transition state of the gas-phase ligand exchange NiCp(NO) + Al(CH3)3 → Ni(CH3)(NO) + Al(CH3)2Cp, singlet path, step 1 of 2 / ωB97X-D3(BJ) (remark: spin-contaminated) / Ni-C internuclear distance for the bond broken in going from reactants to products: 2.13 Å / bond order (Mayer) of the Ni–C bond broken on going from reactants to products: 1.73 / Al-C internuclear distance for the bond broken in going from reactants to products: 1.99 Å / bond order (Mayer) of the Al–C bond broken on going from reactants to products: 0.96 / Ni–C separation for the bond created by the reaction: 2.74 Å / MBO of the Ni–C bond that forms in the reaction: 0.12
intermediate of the gas-phase ligand exchange Ni(CH2CHCH2)Cp + SiH2I2 → NiCpI + SiH2ICH2CHCH2, singlet, whose only reacting bonds are the old Ni-C and the new Ni-I / ωB97X-D3(BJ) / Ni-C internuclear distance for the bond broken in going from reactants to products: 1.97 Å / bond order (Mayer) of the Ni–C bond broken on going from reactants to products: 0.93 / Si-I internuclear distance for the bond broken in going from reactants to products: 2.94 Å / bond order (Mayer) of the Si–I bond broken on going from reactants to products: 0.26 / Ni–I separation for the bond created by the reaction: 2.45 Å / MBO of the Ni–I bond that forms in the reaction: 0.91